First-principles data

## loss of one N atom from adsorbed CCN to the surface, forming C2* and N*, on Si-terminated NiSi2(111)
optB88-vdW//rev-vdW-DF2 results
remark: not checked against measurements
reaction energy with each species adsorbed separately: 1.17 eV

## bare TiN(100), reaction Hacac → C5H7O2* + H* (by C-H scission, with the H going to the surface's N; Hacac = acetylacetone (enol)), 1.16 nm² cell
r2SCAN+rVV10 results
transition-state Bader charge of the reacting Ti atom: 1.88 e
transition-state Bader charge of the reacting N atom: -1.73 e
transition-state Bader charge of the reacting C atom: -0.23 e
transition-state Bader charge of the reacting H atom: 0.28 e

## bare NiSi(010), in the setting Pnma, whose b is the shortest axis, C atom (bonded to 3 H and O) of intact adsorbed MeOH, coverage 0.89 per nm²
RPBE ΔSCF on r2SCAN+rVV10 geometries results
remark: not checked against measurements; the thin slab distorts; the surface is metastable, as it has a lower form
core-level C 1s binding-energy shift (relative to C bonded to 3 H and O in gaseous MeOH, after adding the adsorbate-free surface's work function): -0.95 eV

## amorphous In-Ga-O with In:Ga = 2:1, O atom (bonded to 3 In and 1 Ga at 1.82 to 2.57 Å), defect-free, quenched sample 1
HSE06 on r2SCAN geometries results
remark: such values missed their lab check; a learned potential made the glass
¹⁷O C_Q: 4.59 MHz